Simulation summary

Crystal	Space group	Method	Remark	Energy of formation [eV/atom]
InAlMg6	P4/mmm	DFT-LDA	doubtful: it includes the strain energy of another functional's geometry	-0.05
NiRhNb	I4mm	RPA@r²SCAN	-	-0.34
CuZn3O4	Pm-3m	r²SCAN+D3(BJ)	-	-1.31
Ru2MoTi3	P4/mmm	WC	doubtful: it includes the strain energy of another functional's geometry	-0.55